Calculated properties

We ran r2SCAN on ordered Rb0.5K0.5NaS in P4mm and found that its highest phonon frequency at q = 0 for the cell used in the calculation is 238.4 1/cm and its mixing energy relative to KNaS and RbNaS in the P4/nmm structure is 4.146 meV per atom.